Calculated properties

Q: What does r2SCAN on r2SCAN+rVV10 geometries give for a surface O atom (bonded to H and 2 Hf, and to Ta of the adsorbate; donating an H bond to O; 0.5 Å below the adsorbate-free surface's top heavy atom) beside the adsorbed product of the step O-H* + Ta(NMe2)5 → O-Ta(NMe2)4* + HNMe2 on HfO2(001) (monoclinic, hydroxylated, bridging OH at 7.6 nm⁻²) (surface coverage 0.95 nm⁻²) (remark: the product may have lower forms)?
A: The ground-state Bader charge of O is -1.35 e and the atoms-in-molecules (AIM) charge on O with the core vacancy present and its charge counted is -0.86 e.

Q: What does binary-encounter-Bethe (BEB) theory on G0W0 levels//ωB97X-D3(BJ) give for gaseous BCl(OEt) (name: chloro(ethoxo)boron) (remark: not checked against measurements)?
A: The electron-impact ionisation rate coefficient for Maxwellian electrons at kT = 2 eV is 2.8e-16 m³/s, the electron-impact ionisation rate coefficient for Maxwellian electrons at kT = 3 eV is 2.2e-15 m³/s, the electron-impact ionisation rate coefficient for Maxwellian electrons at kT = 5 eV is 1.5e-14 m³/s and the electron-impact ionisation rate coefficient for Maxwellian electrons at kT = 10 eV is 8.1e-14 m³/s.

Task: estimate the r2SCAN-D4//ωB97X-D3(BJ) result for the gas-phase dissociative ionization e⁻ + PdCl2(cod) → PdCl(cod)⁺ + Cl + 2 e⁻ (cod: 1,5-cyclooctadiene) (remark: not checked against measurements).
Answer: thermochemical threshold at 0 K 10.01 eV

Q: What does HSE06 ΔSCF on r2SCAN+rVV10 geometries give for a C atom (in a molecule with no bond to the surface; bonded to 3 H and C) of intact adsorbed EtCOOH on β-Si3N4(0001) with 6.0 NH2 and 6.0 NH per nm² (coverage 0.67 per nm²) (remark: not checked against measurements)?
A: The ΔBE C 1s (ref. C bonded to 3 H and C in gas-phase EtCOOH) is -1.71 eV.